Simulation summary

According to r2SCAN meta-GGA, PdTiSi [F-43m] has a Hill shear modulus of 63.47 GPa, an aggregate Young's modulus Y (VRH) of 167.9 GPa, an elastic constant C<sub>11</sub> of 210.2 GPa, an elastic constant C<sub>12</sub> of 132.2 GPa and an elastic constant C<sub>44</sub> of 88.01 GPa. At the DFT-LDA level, CsCl-type CoSi [Pm-3m] shows a volume per atom of 10.1 Å³ per atom. At the DFT (PBEsol) level, Co<sub>4</sub>Si [I4/m] (-1% uniaxial strain along [001]) shows a volume per atom of 10.3 Å³ per atom. According to PET-OMAD-S (machine-learned potential), CaSnN2 [I-42d] (remark: doubtful: the cell is unstable against strain in DFT) has a K<sub>0</sub> of 95 GPa. According to r2SCAN meta-GGA, Sc2CoAg [P4/mmm] has an a of 3.221 angstrom, a lattice parameter c of 6.855 angstrom, a ρ<sub>calc</sub> of 5.992 g/cm^3, an avg. NN distance r<sub>NN</sub> of 2.795 angstrom, a distance from cobalt to the closest atom in its first coordination shell of 2.735 angstrom and a longest Co bond length in the first coordination shell of 2.735 angstrom. At the r2SCAN meta-GGA level, Ga<sub>2</sub>B<sub>2</sub>N<sub>2</sub>SbAs [Cm] shows a N(E) within ~0.2 eV of E<sub>F</sub> of 0.066 states/eV per atom. According to DFT (PBEsol), InNiZr<sub>2</sub> [P4/mmm] has a mean Fermi velocity ⟨v<sub>F</sub>⟩ of 2.922 10⁵ m/s, a Hill shear modulus of 36.86 GPa, an aggregate Young's modulus Y (VRH) of 100.3 GPa, an elastic constant C<sub>11</sub> of 161.7 GPa, an elastic constant C<sub>12</sub> of 89.33 GPa and an elastic constant C<sub>13</sub> of 104.2 GPa. At the rVV10 level, ZrSn<sub>2</sub>S<sub>3</sub>Te<sub>3</sub> [P3m1] shows a formation enthalpy of -0.57 eV atom⁻¹.